Simulation summary

HSE06 run on vacant Ge site near the boundary between HfO2 and a Ge(001) substrate, in Ge, d = 3.2 Å from interface 1 (top Ge(001) face/HfO2), site CN = 4 (Ge) (remark: one site in one model; one charge is only metastable; includes a wider rearrangement of the stack; an unsure charge correction; this method missed its lab check) finished: defect level for the vertical transition from charge +4 to +3, measured from the germanium valence band edge = -0.02 eV, relaxation energy after the vertical transition from charge +4 to +3 = 0.13 eV, defect level for the vertical transition from charge +3 to +4, measured from the germanium valence band edge = -0.32 eV, relaxation energy after the vertical transition from charge +3 to +4 = 0.17 eV, mass-weighted displacement ΔQ between charge states +4 and +3 = 3.3 amu^½ Å